Simulation summary

antimony (Sb) (#123) by LDA (remark: doubtful) => average DOS within approximately ±0.4 eV of the Fermi level 0.579 states/eV per atom
Si6GeC5 (#157), +1.5% uniaxial strain along [11-20] by r2SCAN => unit-cell edge length a 5.565 Å, lattice constant c 5.271 Å, crystallographic density Dx 3.507 g/cm3, average nearest-neighbor distance 1.941 Å, min. Si–1NN distance 1.879 Å, maximum first-shell bond length around silicon 1.999 Å